## F₃HgK (R3c)
r2SCAN results
theoretical density: 5.66 g/cm^3
formation energy ΔE_cp relative to the most competing phases: 14 meV/atom
E_coh: 2.95 eV/atom